Simulation summary

r²SCAN run on MoN in Pnma, H migration by the interstitial mechanism (remark: not checked against measurements) finished: E_m along [010] (no ZPE) = 0.53 eV, [010] migration barrier ΔE_mig including zero-point vibrational energy (ZPVE) = 0.55 eV